According to r2SCAN with HSE06 band edges, a Si atom occupying a P lattice site in 2H-gallium phosphide has an acceptor level (0/-1) above E_v of 0.06 eV and an acceptor level (0/-1) below E_c of 2.11 eV. In experiments on GaP (F-43m), the defect level above the valence band is 0.203 eV (for Si, acceptor, P site, optical or Hall). In experiments on GaP (zincblende, F-43m), the defect level above the valence band is 0.21 eV (for Si, acceptor, P site).

According to hybrid DFT (HSE06), the Nb self-interstitial in fergusonite lutetium niobate has a double donor level (+2/+1) above E_v of 2.98 eV, a double donor level (+2/+1) below E_c of 2.24 eV, a donor level (+1/0) above E_v of 3.91 eV, a donor level (+1/0) below E_c of 1.31 eV, an acceptor level (0/-1) above E_v of 4.26 eV and an acceptor level (0/-1) below E_c of 0.97 eV.

At the r2SCAN+rVV10 with HSE06 band edges level, a Br atom occupying a Te lattice site in BiSiTe3 in P-31m shows a transition level (+1/-1) above E_v of 0.84 eV and a transition level (+1/-1) below E_c of 0.34 eV.

According to hybrid DFT (HSE06), a S atom occupying a N lattice site in sinoite (disilicon dinitride oxide) has a transition level (+1/-1) above E_v of 4.60 eV, a transition level (+1/-1) below E_c of 1.98 eV, a double acceptor level (-1/-2) above E_v of 5.61 eV, a double acceptor level (-1/-2) below E_c of 0.98 eV, a triple acceptor level (-2/-3) above E_v of 5.62 eV and a triple acceptor level (-2/-3) below E_c of 0.97 eV.

According to hybrid DFT (HSE06), a Sm atom occupying a Ca lattice site in Ca4TiN4 in P-1 (Wyck. 2i, x/a = 0.27, y/b = 0.52, z/c = 0.93) (remark: 4f levels left out) has a donor level (+1/0) above E_v of 2.39 eV and a donor level (+1/0) below E_c of 0.09 eV.

According to hybrid DFT (HSE06), a Si vacancy defect in titanite-type CaAlSiO4F (remark: further charges may be stable) has a triple acceptor level (-2/-3) above E_v of 3.84 eV, a triple acceptor level (-2/-3) below E_c of 3.43 eV, a transition level (-3/-4) above E_v of 4.08 eV and a transition level (-3/-4) below E_c of 3.19 eV.

At the hybrid DFT (HSE06) level, a Se vacancy defect in ordered CdSe0.2S0.8 in R3m (remark: further charges may be stable) shows a transition level (+2/0) above E_v of 0.85 eV and a transition level (+2/0) below E_c of 0.86 eV.

According to hybrid DFT (HSE06), a K atom occupying a Ba lattice site in α-BaZn2As2 in Pnma has an acceptor level (0/-1) above E_v of 0.00 eV and an acceptor level (0/-1) below E_c of 0.78 eV.

At the r2SCAN with HSE06 band edges level, an O vacancy defect in Li6Ho(BO3)3 in P2_1/c (Wyck. 4e, frac. coords [0.41, 0.55, 0.32]) (remark: 4f levels left out) shows a double acceptor level (-1/-2) above E_v of 6.57 eV and a double acceptor level (-1/-2) below E_c of 0.02 eV.

At the r2SCAN+rVV10 with HSE06 band edges level, the Cd self-interstitial in HgCd2Se3 in Cc (remark: further charges may be stable) shows a double donor level (+2/+1) above E_v of 0.91 eV, a double donor level (+2/+1) below E_c of 0.02 eV, a donor level (+1/0) above E_v of 0.93 eV and a donor level (+1/0) below E_c of 0.01 eV.

According to r2SCAN+rVV10 with HSE06 band edges, interstitial H in RbGe3As3 in Pnma (remark: further charges may be stable) has a transition level (+1/-1) above E_v of 0.89 eV and a transition level (+1/-1) below E_c of 0.33 eV.

At the r2SCAN with HSE06 band edges level, a N atom occupying an O lattice site in Sr4O(SeO3)Se2 in Pm (crystallographic site 2c, frac. coords. [0.18, 0.14, 0.36]) (remark: further charges may be stable) shows an acceptor level (0/-1) above E_v of 0.80 eV and an acceptor level (0/-1) below E_c of 2.55 eV.